First-principles data

Q: What does r2SCAN give for a (100) slab of Rh2O3(II)-type Fe2O3 (Pbcn) (3.4 Å film)?
A: The DOS near E_F (about ±0.2 eV) is 0.413 states/eV per atom, the spin polarization near E_F is 18.40 % and the largest local magnetic moment (spin contribution) is 3.542 Bohr magnetons.

Q: What does PBEsol give for a (11-20) slab of V2CGe (R3m) (7.4 Å film)?
A: The total magnetic moment per atom is 0.14 μB/atom.

Q: What does r2SCAN give for Au substituting for Rh in V7Rh (Im-3m) (1 in 4)?
A: The DOS near E_F (about ±0.4 eV) is 1.166 states/eV per atom.

Q: What does r2SCAN give for a neutral Mo-on-Zn antisite in MoZn3 (Pm-3m) (32-atom cell)?
A: The DOS near E_F (about ±0.4 eV) is 0.280 states/eV per atom.